Compound, Symmetry, Functional, Formation energy referenced to the I4̄2m phases of Cu₃SbS₄ and Cu₃SbTe₄ [meV atom⁻¹]
Cu₃SbTe₂S₂, "P1, triclinic", PET-OMat-S (machine-learned potential), 13.56